CCSD(T)//PBE0-D3(BJ) run on gas-phase reaction [GaCl2(OAc)]2 → 2 GaCl2(OAc) (remark: not checked against measurements) finished: enthalpy of dissociation at 298 K = 106.9 kJ/mol
TASK on r2SCAN+rVV10 geometries run on hexagonal WS2 (2H, P63/mmc) with 6.25% As occupancy of the S site (2.3×10²¹ As atoms/cm³), non-SOC calculation, bulk layered phase, ordered array of charge-neutral dopants, undoped lattice constants from r2SCAN+rVV10 (remark: not checked against measurements) finished: no. of itinerant holes per dopant atom = 1